Computed values

Formula  Space group  Functional  net magnetic moment μ [μ_B/atom]
InNb6S8  P-3  r2SCAN+rVV10  0.00
BaITe  #14  r2SCAN+rVV10  0.00
BaH6IrK  #216  DFT-r2SCAN  0.00
Cu18Li4Na3  #123  DFT-r2SCAN  0.00
Lu2ScIr3  P-3m1  DFT-r2SCAN  0.00
F2OSn  #15  r2SCAN+rVV10  0.00
Br2La2Sb  #164  r2SCAN+rVV10  0.00
tetradymite (Bi2STe2)  #166  r2SCAN+D4  0.00
Li2O7SrV2  #139  DFT-r2SCAN  0.00
BiCuSeCl2  Cmcm  r2SCAN+D4  0.00
ScHO  I41md  DFT-r2SCAN  0.00
LaYO2Te  Cmcm  DFT-r2SCAN  0.00
BaNa2S4Sn  #122  DFT-r2SCAN  0.00
Pb3S4Sb2Te2  #166  r2SCAN+rVV10  0.00
LaNi2Rh2Si  #65  DFT-r2SCAN  0.00
CuSi2Y  #63  DFT-r2SCAN  0.00